formula, system, theory, remark, result
SiH2Cl* on Si-terminated NiSi2(111) precovered by PF3* at 1.7 nm⁻², 1.15 nm² cell, r²SCAN+rVV10//rev-vdW-DF2, the same calculation in rev-vdW-DF2 missed its lab check on clean surfaces; an adsorbed state may be short-lived, "E_form (ref. SiH4(g), HCl(g), H2(g)) -1.72 eV; coverage-induced change in adsorption energy from the clean surface (positive if weaker) -0.08 eV"
adsorbed CH2CCHC(CH2)O on Al-terminated NiAl(100), -, r²SCAN+rVV10//rev-vdW-DF2, the same calculation in rev-vdW-DF2 missed its lab check, "E_form (ref. CH4(g), H2O(g), H2(g)) 3.54 eV"
interstitial O near the interface of amorphous HfO2 on amorphous InGa3Zn2O8, "3.1 Å into the amorphous HfO2 from interface 1, bonded to 1 Hf + 2 O at charge +2, bonded to 4 Hf at charge -2, Fermi level at the VBM of amorphous InGa3Zn2O8, against O2 molecules", HSE06 hybrid DFT, one site in one model; includes a wider rearrangement of the stack; the defect moves or rebonds away from this site; not converged with the cell's size; its depth differs with its charge; not checked against measurements, formation energy (q = -2) 5.05 eV
OH adsorbed on Si-terminated CoSi2(111) precovered with 9.9 N per nm², 1.12 nm² cell, optB88-vdW//rev-vdW-DF2, "the same calculation in rev-vdW-DF2 missed its lab check on clean surfaces; the surface itself rearranges; the layer rearranges into a higher form than its reference, and a lower one may exist; may include a further rebuilding of the surface", ΔE_form (ref. H2O(g) and H2(g)) -2.39 eV; coverage-induced change in adsorption energy from the clean surface (positive if weaker) -1.63 eV
SiH2Cl adsorbed on the I-precovered Si-terminated C54-TiSi2(111) surface (5.9 I/nm²), 1.36 nm² cell, r²SCAN+rVV10//rev-vdW-DF2, the same calculation in rev-vdW-DF2 missed its lab check on clean surfaces; the layer has a lower arrangement that the search missed, "E_form (ref. SiH4(g), HCl(g), H2(g)) -0.80 eV; coverage-induced change in adsorption energy from the clean surface (positive if weaker) 0.54 eV"
Cl_O defect in melt-quenched amorphous InGaZnO4 (quench rate: 270 K/ps), "at an O site originally bonded to Zn at 1.87 Å, Zn at 1.98 Å, In at 2.08 Å, In at 2.22 Å, Fermi level at the conduction band minimum, against ½Cl2 and ½O2", DD-PBE0, a learned potential made the glass; not checked against measurements; one site in one model; includes a lasting rearrangement of the glass, "defect formation energy, q = +1 1.34 eV"
CH3C(CH3)CH3 adsorbed on Si-terminated tetragonal WSi2(112) precovered with 7.2 N per nm², 1.24 nm² cell, RPBE//rev-vdW-DF2, the same calculation in rev-vdW-DF2 missed its lab check on clean surfaces; the surface itself rearranges, ΔE_form (ref. CH4(g) and H2(g)) 2.55 eV; coverage-induced change in adsorption energy from the clean surface (positive if weaker) 0.03 eV
Al(C2H5)2Cp adsorbed on Al/Ru-terminated RuAl(110), -, rev-vdW-DF2, "this method missed its lab check; an adsorbate's ring lies on the surface, and has nearly left its metal", "formation energy (against Al(C2H5)2Cp(g)) -3.23 eV; E_form (ref. Al(s), CH4(g), H2(g)) 5.40 eV"
cyclo[CH2CH2CH2CHCHCH]* on Rh(100), -, r²SCAN+rVV10//rev-vdW-DF2, the same calculation in rev-vdW-DF2 missed its lab check, ΔE_form (ref. CH4(g) and H2(g)) 4.11 eV
Co(tmeda) adsorbed on Al/Co-terminated CoAl(110) precovered with 5.5 AlCl per nm², "0.91 nm² cell, tmeda: tetramethylethylenediamine", RPBE//rev-vdW-DF2, the same calculation in rev-vdW-DF2 missed its lab check on clean surfaces; an adsorbed state may be short-lived, "E_form using solid Co and CH4, NH3 and H2 gases as references 7.92 eV"
O_i near the interfaces of the Hf0.5Zr0.5O2/SiO2/Si(001) stack, "2.8 Å into the amorphous Hf0.5Zr0.5O2 from interface 2, the first interface of SiO2 with Hf0.5Zr0.5O2, bonded to 2 Hf + 1 Zr at charge -2, Fermi level at the VBM of Si, against O2 molecules", HSE06 hybrid DFT, one site in one model; the defect moves or rebonds away from this site; not checked against measurements, formation energy (q = -2) -2.28 eV
oxygen vacancy near the interface of (0001)-oriented GaN with HfO2, "3.5 Å into the amorphous HfO2 from interface 2, the N face, (000-1), of GaN against HfO2, at a site bonded to 4 Hf, Fermi level at the VBM of GaN, against O2 molecules", HISS, one site in one model; not checked against measurements, formation energy (q = +1) 2.98 eV; formation energy (q = 0) 6.76 eV
atomic Al adsorbed on Al-terminated Al3Ti(110) precovered with 17.1 Al per nm², 1.4 nm² cell, rev-vdW-DF2, "this method missed its lab check on clean surfaces; the surface itself rearranges; the layer rearranges into a higher form than its reference, and a lower one may exist", ΔE_f (reference: Al(s)) 0.24 eV; coverage-induced change in adsorption energy from the clean surface (positive if weaker) 0.21 eV
adsorbed CH3CH2CH on Al-terminated Ni2Al3(10-11), -, optB88-vdW//rev-vdW-DF2, the same calculation in rev-vdW-DF2 missed its lab check, ΔE_form (ref. CH4(g) and H2(g)) 1.36 eV
ZrHBr3 on the Al-terminated (110) surface of D0₂₃ ZrAl3, -, optB88-vdW//rev-vdW-DF2, the same calculation in rev-vdW-DF2 missed its lab check, "E_form (ref. Zr(s), HBr(g), H2(g)) -6.82 eV"
In substituting for As near the interface between HfO2 and In-terminated InAs(001), "5.0 Å into the InAs from interface 2, the lower cation-terminated (001) face of InAs against HfO2, at a site bonded to 4 In, Fermi level at the VBM of InAs, against tetragonal In and grey As", HSE06 hybrid DFT, one site in one model; includes a wider rearrangement of the stack; its depth differs with its charge; a hybrid's energy for a metal is a doubtful reference; not checked against measurements, formation energy (q = +4) 2.51 eV
vacancy on the Si site near the interface of SiO2 and relaxed Si0.25Ge0.75 (001), "1.0 Å into the Si0.25Ge0.75 from interface 1, at a site bonded to 1 Ge + 1 O + 2 Si, Fermi level at the VBM of Si0.25Ge0.75, against Si", r2SCAN meta-GGA, one site in one model; a nearby site is lower; a lower state of another sort isn't counted; includes a wider rearrangement of the stack; its rebonding leaves an atom further out short of a bond; not checked against measurements, formation energy (q = 0) 2.47 eV
B interstitial near the amorphous Al2O3/amorphous InGa3Zn2O8 interface, "1.4 Å into the amorphous InGa3Zn2O8 from interface 2, bonded to 4 O at charge +3, bonded to 1 Ga + 2 O at charge +1, Fermi level at the VBM of amorphous InGa3Zn2O8, against α-rhombohedral B", r2SCAN meta-GGA, one site in one model; includes a wider rearrangement of the stack; not converged with the cell's size; an unsure charge correction; its depth differs with its charge; not checked against measurements, formation energy (q = +3) -7.58 eV
an As vacancy near the interface of Al2O3 on As-terminated In0.5Ga0.5As(001), "6.8 Å into the In0.5Ga0.5As from interface 1, the upper As-terminated (001) face of In0.5Ga0.5As against Al2O3, at a site bonded to 2 Ga + 2 In, Fermi level at the VBM of In0.5Ga0.5As, against grey As", HSE06 hybrid DFT, one site in one model; includes a wider rearrangement of the stack; not checked against measurements, formation energy (q = -2) 4.64 eV
vacancy on the Si site near the interface of SiO2 and relaxed Si0.5Ge0.5 (001), "3.3 Å into the Si0.5Ge0.5 from interface 2, at a site bonded to 2 Ge + 2 Si, Fermi level at the VBM of Si0.5Ge0.5, against Si", HISS, one site in one model; a nearby site is lower; a lower state of another sort isn't counted; not checked against measurements, formation energy (q = -1) 4.39 eV; formation energy (q = -2) 5.54 eV
As on Si's site near the interface of SiO2 on Si(001) (model 3), "1.6 Å into the amorphous SiO2 from interface 2, at a site bonded to 4 O, Fermi level at the VBM of Si, against grey As and Si", HSE06 hybrid DFT, one site in one model; not converged with the cell's size; not checked against measurements, formation energy (q = +1) 5.23 eV
Ta(CH3OH)(CH3O)3(NH) adsorbed on N-terminated ε-TaN(10-11), -, r²SCAN+rVV10//rev-vdW-DF2, the same calculation in rev-vdW-DF2 missed its lab check, "formation energy relative to Ta(s), CH4(g), H2O(g), NH3(g) and H2(g) -3.05 eV"
CH3C(CH2)CH2 adsorbed on Hf/N-terminated HfN(100), -, rev-vdW-DF2, this method missed its lab check, ΔE_form (ref. CH4(g) and H2(g)) 2.07 eV
interstitial H near the Ge(110)/GeO2 interface, "1.3 Å into the amorphous GeO2 from interface 2, bonded to 1 O at charge +1, bonded to 1 O at charge -1, Fermi level at the VBM of Ge, against H2 molecules", HISS, "one site in one model; the H stays a proton, with its electrons on the stack's own atoms; its depth differs with its charge; not checked against measurements", formation energy (q = -1) 1.68 eV
CH2NN on Pt(111), -, rev-vdW-DF2, this method missed its lab check, "E_form (ref. CH4(g), NH3(g), H2(g)) 2.97 eV"
atomic H adsorbed on Ir(211) precovered with 2.2 acac per nm², "1.82 nm² cell, acac: acetylacetonate", RPBE//rev-vdW-DF2, the same calculation in rev-vdW-DF2 missed its lab check on clean surfaces, formation energy relative to H2(g) -0.30 eV
a Ge vacancy near the interface of HfO2/SiO2 on Si0.5Ge0.5(001) strained to Si, "1.7 Å into the Si0.5Ge0.5 from interface 1, the upper (001) face of Si0.5Ge0.5 against SiO2, at a site bonded to 4 Si, Fermi level at the VBM of Si0.5Ge0.5, against Ge", HSE06 hybrid DFT, one site in one model; the defect moves or rebonds away from this site; not converged with the cell's size; not checked against measurements, formation energy (q = +1) 3.56 eV
Ge vacancy near the SiO2/Si0.75Ge0.25(001) interface (Si0.75Ge0.25 strained to Si), "6.1 Å into the Si0.75Ge0.25 from interface 2, at a site bonded to 1 Ge + 3 Si, Fermi level at the VBM of Si0.75Ge0.25, against Ge", HISS, one site in one model; a nearby site is lower; a lower state of another sort isn't counted; not converged with the cell's size; not checked against measurements, formation energy (q = -1) 5.13 eV; formation energy (q = -2) 6.19 eV
CH2 adsorbed on Mo(110) precovered with 1.7 PhEt per nm², "1.75 nm² cell, PhEt: ethylbenzene", RPBE//rev-vdW-DF2, the same calculation in rev-vdW-DF2 missed its lab check on clean surfaces; the search may have missed a lower arrangement of the layer, ΔE_form (ref. CH4(g) and H2(g)) 0.81 eV
In on Si's site near the interface of amorphous SiO2 on amorphous InGaZnO4, "2.1 Å into the amorphous SiO2 from interface 1, at a site bonded to 4 O, Fermi level at the VBM of amorphous InGaZnO4, against tetragonal In and Si", HISS, one site in one model; a hybrid's energy for a metal is a doubtful reference; not checked against measurements, formation energy (q = 0) 7.62 eV
Al(CH3)2 adsorbed on Al/Rh-terminated RhAl(110) precovered with 3.0 CH2CHCH2 per nm², 1.01 nm² cell, RPBE//rev-vdW-DF2, the same calculation in rev-vdW-DF2 missed its lab check on clean surfaces, "E_form (ref. Al(s), CH4(g), H2(g)) 0.79 eV; coverage-induced change in adsorption energy from the clean surface (positive if weaker) 0.17 eV"
interstitial C near the interface of SiO2 on 4H-SiC(1-100), "5.1 Å into the amorphous SiO2 from interface 2, bonded to 1 O + 1 Si at charge +2, bonded to 1 O + 2 Si at charge -2, Fermi level at the VBM of 4H-SiC, against graphite", HSE06 hybrid DFT, one site in one model; not checked against measurements, formation energy (q = +1) 2.83 eV